Calculated properties

FSbSr2 in R-3m by r²SCAN -> magnetic moment per atom 0.0 μB/atom
PrYCr4Si4 in P4/mmm by r²SCAN -> density ρ 5.19 g/cm3, electronic density of states at the Fermi level N(EF) 0.427 per eV per atom
AuBaPdYZr in I4/mmm by r²SCAN -> magnetic moment per atom 0.0 μB/atom
ClMoO2(100) surface in Cm by r²SCAN+rVV10 -> specific surface energy 0.1 J/m2
As4FeOY4 in Cm by r²SCAN+rVV10 -> heat of formation -1.8 eV/atom
NiPd3 in P6_3/mmc by r²SCAN -> cell volume per atom 14 Å³ per atom
SiSn3 in P-1 by r²SCAN -> heat of formation 0.1 eV/atom
IrNiPdRuYZn in Pm by r²SCAN -> heat of formation -0.3 eV/atom
Li4SnTe4 in Aea2 by HSEsol -> magnetic moment per atom 0.0 μB/atom
BiHfO5Y in Pbca by r²SCAN+rVV10 -> heat of formation -3.1 eV/atom
Fe2ZnGa4 in I4/mmm by r²SCAN -> magnetic moment per atom 0.0 μB/atom
NaSbTe2 in R-3m by G₀W₀@r²SCAN (with r²SCAN's spin-orbit coupling added) -> computed spin-orbit-corrected G0W0 minimum direct gap 1.29 eV, smallest vertical gap minus band gap by single-shot GW including spin-orbit effects 0.19 eV
Ca38Mn7Bi15N15 in P4/mmm by r²SCAN+rVV10 -> shear modulus G 51.9 GPa, Young's modulus (Y) 122 GPa
NaMn4N4 in I4/m, (110) surface by r²SCAN -> work function Φ 2.9 eV
GeO5Ti2 in P2_1/c by r²SCAN+U -> density ρ 4.32 g/cm3, decomposition energy (negative if stable) 34 meV atom⁻¹
Ca2S3Sc in P-3m1 by r²SCAN -> heat of formation -2.3 eV/atom
La2O6PdSi in Pmma by r²SCAN -> density ρ 6.35 g/cm3, decomposition energy (negative if stable) 182 meV atom⁻¹, cohesive energy Ec 6.19 eV/atom, electronic density of states at the Fermi level N(EF) 0.16 per eV per atom
Co6SiTa6 in R-3m by r²SCAN -> cell volume per atom 14 Å³ per atom
Co9MnSi2Tm5Zr in R3m by PBEsol+DMFT at 600 K with a fixed double counting, paramagnetic (remark: 4f levels left out; 4f moments left out) -> computed paramagnetic-phase band gap from dynamical mean-field theory 0.0 eV, equal-time local moment from DMFT 2.89 μ_B, DMFT persistent local moment 2.27 μ_B
Co3Fe4Ni in Im-3m by PBEsol -> site magnetic moment (max.) 2.68 μ_B, spontaneous magnetization 2.21 T, spin polarization ratio at the Fermi energy (absolute value) 74 %, min(E_non-FM) − EFM 119 meV per magnetic atom
AsClTe in P6_3mc by r²SCAN+rVV10 -> heat of formation -0.4 eV/atom
Heusler Co2MnSi in Fm-3m, (111) surface by r²SCAN -> specific surface energy 2.8 J/m2
ErGe2Mn2 in I4/mmm by r²SCAN, by a search for non-collinear orders (remark: 4f moments left out) -> net magnetic moment (non-collinear calculation) 4.58 μB per formula unit
TiNb3VTe2Se6 in P63/mmc by PBEsol -> shear modulus G 55 GPa, Young's modulus (Y) 134 GPa
Ca2MnNb2NiO12Sr2(001) surface in Cc by r²SCAN (remark: may be polar) -> specific surface energy 1.3 J/m2
MnRuO3(SO4) in P-1 by r²SCAN+U+rVV10 (remark: the magnetic order is undecided) -> site magnetic moment (max.) 3.25 μ_B, spontaneous magnetization 0.22 T, spin polarization ratio at the Fermi energy (absolute value) 39 %, min(E_non-FM) − EFM -38 meV per magnetic atom
MnN4VZn3 in P1 by r²SCAN -> density ρ 5.73 g/cm3, decomposition energy (negative if stable) 62 meV atom⁻¹, cohesive energy Ec 3.96 eV/atom, electronic density of states at the Fermi level N(EF) 0.12 per eV per atom
Cd3S2Se in Fdd2 by r²SCAN+rVV10 -> cell volume per atom 26 Å³ per atom
B3LaMnSi in I4/mmm by r²SCAN -> cell volume per atom 14 Å³ per atom
BNiO2 in I-42d by HSE06 -> computed band-gap energy 2.0 eV
NaLi2TlCd4Co2S8 in P-3m1 by r²SCAN -> K0 50 GPa
Al3Ga4H4K8MnO20 in P1 by HSE06 -> computed band-gap energy 2.0 eV